First-principles data

We ran r²SCAN on an isolated Se solute atom in D023-ZrGa3 (remark: it replaces Ga) and found that its ΔH_sol at saturation is 2.05 eV and its relaxation volume ΔV_rel is 5.3 Å³ per solute atom.